Computed values

Within r2SCAN meta-GGA, Cu incorporated on the Ti sublattice (CuTi) in tetragonal SrTiO3 (net spin moment: 1 μB for charge +2, 0 μB for charge +1) (remark: depends on the cell's size; may include a distortion of the host itself; such values missed their lab check) is found to have an effective phonon energy (charge +2, along the +2/+1 configuration coordinate) of 27 meV, a relaxation energy (charge +1, from the geometry of charge +2) of 0.92 eV, a Huang Rhys factor (charge +1, from the geometry of charge +2) of 23, an effective phonon energy (charge +1, along the +2/+1 configuration coordinate) of 31 meV and an emission width at 0 K (electron capture at charge +2) of 0.51 eV.
Within HISS, F at an interstitial site (F_i) in alpha-quartz SiO2 [P3_221, trigonal] (spin state with total moment 0 μB for defect charge +1 and 1 μB for defect charge 0, metastable form of the defect at charge +1) (remark: the same atoms are lower as another defect; one vibration describes it poorly; such values missed their lab check) is found to have an effective phonon energy (charge +1, along the +1/0 configuration coordinate) of 45 meV, a Huang Rhys factor (charge 0, from the geometry of charge +1) of 220, an effective phonon energy (charge 0, along the +1/0 configuration coordinate) of 27 meV and an emission width at 0 K (electron capture at charge +1) of 1.18 eV.
Within DD-r2SCAN, Cu incorporated on the Ti sublattice (CuTi) in anatase TiO2 (net spin moment: 3 μB for charge 0, 2 μB for charge -1) (remark: the same atoms are lower as another defect; such values missed their lab check) is found to have an effective phonon energy (charge 0, along the 0/-1 configuration coordinate) of 37 meV, a relaxation energy (charge -1, from the geometry of charge 0) of 1.13 eV, a Huang Rhys factor (charge -1, from the geometry of charge 0) of 25, an effective phonon energy (charge -1, along the 0/-1 configuration coordinate) of 39 meV and an emission width at 0 K (electron capture at charge 0) of 0.52 eV.
As incorporated on the Te sublattice (AsTe) in zinc-blende CdTe (net spin moment: 1 μB for charge 0, 0 μB for charge -1) was studied in HISS (remark: one charge is never the lowest (negative U); such values missed their lab check), where its effective phonon energy (charge 0, along the 0/-1 configuration coordinate) equals 8 meV, its relaxation energy (charge -1, from the geometry of charge 0) equals 0.54 eV, its Huang Rhys factor (charge -1, from the geometry of charge 0) equals 32, its effective phonon energy (charge -1, along the 0/-1 configuration coordinate) equals 16 meV and its emission width at 0 K (electron capture at charge 0) equals 0.22 eV.
Within r2SCAN meta-GGA, vanadium incorporated on the Zr sublattice in monoclinic ZrO2 (net spin moment: 1 μB for charge +2, 0 μB for charge +1) (remark: the same atoms are lower as another defect; one charge would lose its carrier to a band; such values missed their lab check) is found to have an effective phonon energy (charge +2, along the +2/+1 configuration coordinate) of 29 meV, a relaxation energy (charge +1, from the geometry of charge +2) of 1.02 eV, a Huang Rhys factor (charge +1, from the geometry of charge +2) of 24, an effective phonon energy (charge +1, along the +2/+1 configuration coordinate) of 36 meV and an emission width at 0 K (electron capture at charge +2) of 0.56 eV.
Within r2SCAN meta-GGA, the vacancy-Sn pair (VZn–SnGa) in InGaZnO4 [P2/m, monoclinic] (cation-ordered structure, total magnetic moment 1 μB for q = 0 and 0 μB for q = -1) (remark: one charge is never the lowest (negative U); such values missed their lab check) is found to have an effective phonon energy (charge 0, along the 0/-1 configuration coordinate) of 31 meV, a relaxation energy (charge -1, from the geometry of charge 0) of 0.41 eV, a Huang Rhys factor (charge -1, from the geometry of charge 0) of 7.8, an effective phonon energy (charge -1, along the 0/-1 configuration coordinate) of 37 meV and an emission width at 0 K (electron capture at charge 0) of 0.37 eV.